Simulation summary

DSH gives Y4Se3SCl4 [Fmm2, no. 42] (under +2.25% shear between [100] and [001]) a calculated band gap of 4.20 eV.